Calculations on the band of the rock of NH2 bonded to Si (4 modes per cell) at the reacting site before the step Ru(chd)(CO)3 → Ru(chd)(CO)2* + CO (chd = 1,3-cyclohexadiene) on β-Si₃N₄(0001) surface terminated with 6.0 NH₂ and 6.0 NH per nm² (1.5 nm² cell) with PBEsol (remark: not checked against measurements; less sure, as it couples to atoms that were held; rough, from few k-points) yield an I_IR per cell (in-plane, x + y) of 660 km/mol. With HSE06, we obtain for the Ca-Ge pair (Ca_Al–Ge_Al) in aluminium nitride (charge -1, spin 1/2, about C1 symmetry, nucleus: Ge with 4 N at 1.88 to 2.01 Å, part of the defect and with the most spin) (remark: this charge is never the stable one) an e²qQ/h of ⁷³Ge of 49.1 MHz, a η_EFG of 0.44, a Voronoi atomic spin population ρ of 0.286 electrons, a s contribution to the site's PAW-sphere spin magnetisation of 0.127 electrons, a p-orbital spin population in the atom's PAW sphere of 0.055 electrons and a N_d↑ − N_d↓ in the atom's PAW sphere of 0.014 electrons. Calculations on a loss peak (mostly the O-H stretch of hydrogen-bonded OH bonded to two Al) in the infrared difference spectrum (after less before, reacting groups only, field normal to the surface, 20 cm-1 line width) of the step O-H* + (O)2HfCl2* → (O)3HfCl* + HCl (earlier: HfCl4 binds at O-H and loses Cl as HCl, then the grafted group loses Cl as HCl to another O-H) on OH-terminated α-Al₂O₃(0001) with 15.3 bridging OH nm⁻² (1.4 nm² cell) with r2SCAN+rVV10 (remark: not checked against measurements; the product may have lower forms) yield a lost infrared intensity, normalised to one cell and quoted for a single line of matching height of 74 km/mol. Calculations on the Ga-Sc pair (Ga_Si–Sc_Si) in 4H-carborundum [P6₃mc, no. 186] (4H polytype, charge -1, spin 1/2, on the hexagonal site of Si and the quasi-cubic site of Si, about Cs symmetry, nucleus: C with 3 Si at 1.82 to 1.85 Å and 1 Sc at 2.10 Å, 3.59 Å from the atom with the most spin, mean of 2 alike) with HSE06 yield an isotropic ¹³C hyperfine coupling constant of 2.18 MHz, a ¹³C anisotropic hyperfine parameter b (A∥ = a + 2b) of 2.81 MHz, a Voronoi atomic spin population ρ of 0.025 electrons and a p-orbital spin population in the atom's PAW sphere of 0.015 electrons. With ωB97M-V/C-PCM//B3LYP-D4, we obtain for the aqueous cleavage of the Ge-Se bond of GeH2(OH)-SeGeH3 (a cluster model of GeSe) by water (3 further explicit waters, in pure water, direct path with no adduct) (remark: this method missed its lab check; the change with temperature is unreliable) a log10(k_Eyring/s⁻¹) per bond at 80 °C in pure water of -0.4 and a log10(k_Eyring/s⁻¹) per bond at 160 °C in pure water of 0.4. With rev-vdW-DF2//r2SCAN+rVV10, we obtain for SiMe3Cl adsorbed on diamond(111), with one H on each top C atom (coverage 1.14 per nm², intact) (remark: not checked against measurements) an adsorbate binding energy E_b (more negative = stronger binding) of -0.31 eV. With PBEsol ΔSCF on r2SCAN+rVV10 geometries, we obtain for a surface W atom (bonded to 10 W, and to N and Zr of the adsorbate; 0.1 Å above the adsorbate-free surface's top heavy atom) beside intact adsorbed ZrCp(NMe2)3 on clean W(110) (coverage 0.88 per nm²) (remark: its lab check passed, but had no case like this; partly dissociated, with a bond stretched by over 18%) a W 4f7/2 core-level binding energy (CLBE, Fermi-level reference, aligned to one measured peak) of 31.18 eV and a binding energy offset of the tungsten 4f7/2 photoemission peak from the substrate's own peak of -0.22 eV. With rev-vdW-DF2//r2SCAN+rVV10, we obtain for the reaction HBr(g) → Br(surface) + 1/2 H2(g) on Br adsorbed on clean GaAs(110), coverage 5.9 nm⁻² (1.35 nm² cell) (remark: r2SCAN+rVV10 missed its lab check on metals; a rebuilt layer, which a real surface needn't reach) a mean differential reaction energy over the range from zero to this coverage of -1.12 eV. Calculations on an O atom (bonded to 2 In and 2 Ga; 3.37 Å from the defect) at interstitial H (charge +1; as a hydroxyl; nearest metals Zn at 2.2 Å, Zn at 2.6 Å, Ga at 2.7 Å, Ga at 2.8 Å and In at 2.9 Å) in amorphous In-Ga-Zn oxide (In:Ga:Zn = 1:2:1) with r²SCAN (remark: not checked against measurements; a learned potential made the glass; without the cell's charged background, about 0.2 eV higher per unit of positive charge; with the core hole its sign may differ) yield an initial-state O 1s binding energy relative to the average for oxygen in the defect-free film of 0.39 eV and an O 1s binding energy shift without final-state effects, relative to the same atom in the absence of the defect of 0.09 eV. With r2SCAN+rVV10, we obtain for the band of the Si-O stretch of OH bonded to La and Si (mixed with the Si-O stretch of OH bonded to Si; one mode per cell) at the reacting site before the step La-O-H* + HfCl4 → La-O-HfCl3* + HCl (earlier: LaCp3 binds at O-H and loses Cp as CpH, then H2O replaces the grafted group's Cp with OH, releasing CpH (twice)) on α-cristobalite SiO2(101) with 4.9 single silanols per nm² (1.6 nm² cell) (remark: such values missed their lab check in r2SCAN+rVV10; other bonds also changed, which the equation doesn't show) a vibrational frequency in the harmonic approximation of 890 1/cm. With DD-PBE0 on HSE06 geometries, we obtain for the Mg-Si pair (Mg_Zr–Si_Zr) in monoclinic zirconium oxide (charge -1, spin 1/2, about C1 symmetry, nucleus: Mg with 7 O at 2.04 to 2.42 Å, part of the defect, 4.79 Å from the atom with the most spin) (remark: this charge is never the stable one; the isotropic part lacks core polarization) an isotropic part of the ²⁵Mg hyperfine tensor of -0.07 MHz and an anisotropic ²⁵Mg hyperfine coupling constant b (A∥ = a + 2b) of -0.09 MHz. With RPBE//r2SCAN+rVV10, we obtain for the reaction N-H* + AlMe3 → N-AlMe2* + CH4 (first ligand exchange) on TiN(111), with a full layer of NH in the places of the next N (0.93 nm² cell) (remark: not checked against measurements) an adsorption energy before reaction (negative if bound) of 0.26 eV, an overall reaction energy, from separated reactants to separated products of -1.09 eV, an energy change from separated reactants to products still adsorbed on the surface of -0.95 eV and an energy of desorption of the gaseous product of -0.14 eV.